{"compound": "zinc blende gallium(III) arsenide", "space_group": "F-43m", "system": "Ga vacancy, charge -3, no free-carrier scattering, 1e20 defects/cm³", "method": "PBEsol (partly with r2SCAN force constants) + T-matrix and Boltzmann transport", "remark": "the same calculation in r2SCAN missed its lab check on dopants that give free carriers; the defect's scattering is probably a little low; the change in the bonds probably reaches beyond the atoms calculated; from a small supercell, whose images affect the defect strongly; a lower structure may have been missed; this charge state may not be the stable one", "average phonon-defect scattering rate at 0.5 THz [ns⁻¹]": 0.20, "average phonon-defect scattering rate at 1 THz [ns⁻¹]": 4.4, "average phonon-defect scattering rate at 1.5 THz [ns⁻¹]": 41, "average phonon-defect scattering rate at 2 THz [ns⁻¹]": 65, "average phonon-defect scattering rate at 3 THz [ns⁻¹]": 78, "average phonon-defect scattering rate at 4 THz [ns⁻¹]": 140}
{"compound": "cubic boron monophosphide", "system": "F-for-P substitution (F_P), charge +1, 1 unpaired electron, F relaxed off the site, no free-carrier scattering, 1e20 defects/cm³", "method": "HSE06 (partly with r2SCAN force constants) + T-matrix and Boltzmann transport", "remark": "the same calculation in r2SCAN missed its lab check on dopants that give free carriers; leaves out scattering by the defect's spin or reorientation; from a small supercell, whose images affect the defect strongly", "average phonon-defect scattering rate at 1.5 THz [ns⁻¹]": 0.38, "average phonon-defect scattering rate at 2 THz [ns⁻¹]": 1.4, "average phonon-defect scattering rate at 3 THz [ns⁻¹]": 12, "average phonon-defect scattering rate at 4 THz [ns⁻¹]": 320, "average phonon-defect scattering rate at 6 THz [ns⁻¹]": 110, "average phonon-defect scattering rate at 8 THz [ns⁻¹]": 150}
{"compound": "AlSb", "space_group": "F-43m", "system": "As on Sb's site, neutral, 1e20 defects/cm³", "method": "HSE06 (partly with r2SCAN force constants) + T-matrix and Boltzmann transport", "remark": "the same calculation in r2SCAN missed its lab check", "average phonon-defect scattering rate at 0.5 THz [ns⁻¹]": 0.011, "average phonon-defect scattering rate at 1 THz [ns⁻¹]": 0.23, "average phonon-defect scattering rate at 1.5 THz [ns⁻¹]": 2.0, "average phonon-defect scattering rate at 2 THz [ns⁻¹]": 12, "average phonon-defect scattering rate at 3 THz [ns⁻¹]": 52}
{"compound": "cubic diamond (carbon)", "system": "substitutional La atom (La_C), charge +1, no free-carrier scattering, 1e20 defects/cm³", "method": "r2SCAN + T-matrix and Boltzmann transport", "remark": "this method missed its lab check on dopants that give free carriers", "average phonon-defect scattering rate at 4 THz [ns⁻¹]": 21, "average phonon-defect scattering rate at 6 THz [ns⁻¹]": 410, "average phonon-defect scattering rate at 8 THz [ns⁻¹]": 330, "average phonon-defect scattering rate at 12 THz [ns⁻¹]": 76, "average phonon-defect scattering rate at 16 THz [ns⁻¹]": 140, "average phonon-defect scattering rate at 24 THz [ns⁻¹]": 180}
{"compound": "zincite (zinc(II) oxide)", "system": "P-for-O substitution (P_O), neutral, 1 unpaired electron, 1e20 defects/cm³", "method": "PBEsol (partly with r2SCAN force constants) + T-matrix and Boltzmann transport", "remark": "the same calculation in r2SCAN missed its lab check; leaves out scattering by the defect's spin or reorientation; the change in the bonds probably reaches beyond the atoms calculated; sensitive to a small gap between the defect's levels", "average phonon-defect scattering rate at 1.5 THz [ns⁻¹]": 18, "average phonon-defect scattering rate at 2 THz [ns⁻¹]": 80, "average phonon-defect scattering rate at 3 THz [ns⁻¹]": 60, "average phonon-defect scattering rate at 4 THz [ns⁻¹]": 50}
{"compound": "zinc blende aluminium phosphide", "space_group": "F-43m", "system": "Ga-for-Al substitution (Ga_Al), neutral, 1e20 defects/cm³", "method": "r2SCAN + T-matrix and Boltzmann transport", "remark": "this method missed its lab check", "average phonon-defect scattering rate at 1 THz [ns⁻¹]": 0.095, "average phonon-defect scattering rate at 1.5 THz [ns⁻¹]": 0.62, "average phonon-defect scattering rate at 2 THz [ns⁻¹]": 3.0, "average phonon-defect scattering rate at 3 THz [ns⁻¹]": 71, "average phonon-defect scattering rate at 4 THz [ns⁻¹]": 73, "average phonon-defect scattering rate at 6 THz [ns⁻¹]": 40}
{"compound": "4H-carborundum", "system": "Cu-for-C substitution (Cu_C), 4H polytype, quasi-cubic (k) C site, neutral, 3 unpaired electrons, 1e20 defects/cm³", "method": "HSE06 (partly with r2SCAN force constants) + T-matrix and Boltzmann transport", "remark": "the same calculation in r2SCAN missed its lab check; leaves out scattering by the defect's spin or reorientation; from a small supercell, whose images affect the defect strongly", "average phonon-defect scattering rate at 2 THz [ns⁻¹]": 0.77, "average phonon-defect scattering rate at 3 THz [ns⁻¹]": 13, "average phonon-defect scattering rate at 4 THz [ns⁻¹]": 620, "average phonon-defect scattering rate at 6 THz [ns⁻¹]": 58, "average phonon-defect scattering rate at 8 THz [ns⁻¹]": 100, "average phonon-defect scattering rate at 12 THz [ns⁻¹]": 130}
{"compound": "cubic boron monoarsenide", "system": "Zr-for-B substitution (Zr_B), charge +1, Zr relaxed off the site, no free-carrier scattering, 1e20 defects/cm³", "method": "PBEsol (partly with r2SCAN force constants) + T-matrix and Boltzmann transport", "remark": "the same calculation in r2SCAN missed its lab check on dopants that give free carriers; from a small supercell, whose images affect the defect strongly", "average phonon-defect scattering rate at 1.5 THz [ns⁻¹]": 1.4, "average phonon-defect scattering rate at 2 THz [ns⁻¹]": 5.7, "average phonon-defect scattering rate at 3 THz [ns⁻¹]": 180, "average phonon-defect scattering rate at 4 THz [ns⁻¹]": 150, "average phonon-defect scattering rate at 6 THz [ns⁻¹]": 88, "average phonon-defect scattering rate at 8 THz [ns⁻¹]": 94}
{"compound": "wurtzite aluminium nitride", "space_group": "P6_3mc", "system": "N vacancy, charge +1, no free-carrier scattering, 1e20 defects/cm³", "method": "PBEsol (partly with r2SCAN force constants) + T-matrix and Boltzmann transport", "remark": "the same calculation in r2SCAN missed its lab check on dopants that give free carriers; the defect's scattering is probably a little low; a lower structure may have been missed; this charge state may not be the stable one", "average phonon-defect scattering rate at 2 THz [ns⁻¹]": 0.43, "average phonon-defect scattering rate at 3 THz [ns⁻¹]": 2.5, "average phonon-defect scattering rate at 4 THz [ns⁻¹]": 13, "average phonon-defect scattering rate at 6 THz [ns⁻¹]": 120, "average phonon-defect scattering rate at 8 THz [ns⁻¹]": 99, "average phonon-defect scattering rate at 12 THz [ns⁻¹]": 95}
{"compound": "beta-gallia", "system": "O vacancy, fourfold O site, charge +2, no free-carrier scattering, 1e20 defects/cm³", "method": "PBEsol (partly with r2SCAN force constants) + T-matrix and Boltzmann transport", "remark": "the same calculation in r2SCAN missed its lab check on dopants that give free carriers; the defect's scattering is probably a little low; a lower structure may have been missed; this charge state may not be the stable one", "average phonon-defect scattering rate at 1.5 THz [ns⁻¹]": 4.1, "average phonon-defect scattering rate at 2 THz [ns⁻¹]": 16, "average phonon-defect scattering rate at 3 THz [ns⁻¹]": 85, "average phonon-defect scattering rate at 4 THz [ns⁻¹]": 85, "average phonon-defect scattering rate at 6 THz [ns⁻¹]": 89}
{"compound": "MgO", "space_group": "Fm-3m", "system": "As on O's site, neutral, 1 unpaired electron, 1e20 defects/cm³", "method": "HSE06 (partly with r2SCAN force constants) + T-matrix and Boltzmann transport", "remark": "the same calculation in r2SCAN missed its lab check; leaves out scattering by the defect's spin or reorientation", "average phonon-defect scattering rate at 2 THz [ns⁻¹]": 2.8, "average phonon-defect scattering rate at 3 THz [ns⁻¹]": 20, "average phonon-defect scattering rate at 4 THz [ns⁻¹]": 130, "average phonon-defect scattering rate at 6 THz [ns⁻¹]": 330, "average phonon-defect scattering rate at 8 THz [ns⁻¹]": 200, "average phonon-defect scattering rate at 12 THz [ns⁻¹]": 280}
{"compound": "cubic boron nitride", "space_group": "F-43m", "system": "P-for-B substitution (P_B), charge +2, no free-carrier scattering, 1e20 defects/cm³", "method": "r2SCAN + T-matrix and Boltzmann transport", "remark": "this method missed its lab check on dopants that give free carriers; the defect's scattering is probably a little low", "average phonon-defect scattering rate at 3 THz [ns⁻¹]": 0.072, "average phonon-defect scattering rate at 4 THz [ns⁻¹]": 0.25, "average phonon-defect scattering rate at 6 THz [ns⁻¹]": 1.5, "average phonon-defect scattering rate at 8 THz [ns⁻¹]": 6.7, "average phonon-defect scattering rate at 12 THz [ns⁻¹]": 97, "average phonon-defect scattering rate at 16 THz [ns⁻¹]": 90}